HSE03 gives NiAs-type NiSe a calculated energy band gap of 0.0 eV.